Calculated properties

At the HSE06 hybrid DFT level, K3Cu3Sb2 (R-3m) shows a calculated energy gap of 1.82 eV.

At the r2SCAN meta-GGA level, AlFe<sub>3</sub>Si<sub>2</sub> (P6/mmm, hexagonal) shows a density of 5.15 g cm⁻³, an E<sub>coh</sub> per atom of 4.69 eV atom⁻¹ and a density of states at the Fermi level of 0.277 per eV per atom.

At the r2SCAN meta-GGA level, Ti<sub>8</sub>CuN<sub>7</sub> (P4<sub>3</sub>32, cubic) shows a ΔH<sub>f</sub> of -1.57 eV atom⁻¹.

At the r2SCAN+rVV10 level, a (112) slab of Cu<sub>3</sub>SbTe<sub>4</sub> (I-42m, tetragonal) shows a surface energy per unit area of 0.42 J/m².